Calculated properties

Ta$_{3}$Rh$_{5}$ [Cmmm], -1.6% isotropic strain within the (001) plane
functional: r²SCAN
first-shell Rh bond distance (max.): 2.862 Å
out-of-plane strain normal to (001): 2.166 %

LaScIn$_{4}$ [P6/mmm]
functional: SOGGA11
wavenumber of the lowest-lying optical phonon at the Brillouin zone centre (negative if imaginary): 32.07 1/cm

Si$_{2}$C$_{3}$ [I$\bar{4}$m2], at p = 5 GPa
functional: GGA-PBEsol
mean atomic volume: 9 Å³ per atom

AlInSbBi [Pmm2], -2.4% isotropic strain within the (010) plane
functional: LDA
mean atomic volume: 32 Å³ per atom

TaZrC [P31m], same cell size and shape as TaNbC
functional: r²SCAN+SOC
D(E) averaged from about 0.2 eV below to about 0.2 eV above E$_{F}$: 0.575 states/eV per atom

Cs$_{2}$GeCl$_{5}$Br [I4mm]
functional: HSE
wavenumber of the lowest-lying optical phonon at the Brillouin zone centre (negative if imaginary): 40.75 1/cm

ordered PtS$_{1.75}$Te$_{0.25}$ [R3m]
functional: LDA
wavenumber of the lowest-lying optical phonon at the Brillouin zone centre (negative if imaginary): 78.41 1/cm

HfTaVC$_{2}$ [C2]
functional: r²SCAN
computed bandgap energy: 0.0 eV